Computed values

crystal  symmetry  system  functional  density of states within about 0.4 eV of the Fermi level [states/eV per atom]
Ba2Au  P-3m1  -  HSE06  0.715
Bi₅Sr₈Zn  I4̄  neutral hydrogen in an interstitial position (Hᵢ), 28-atom cell  PBEsol  0.337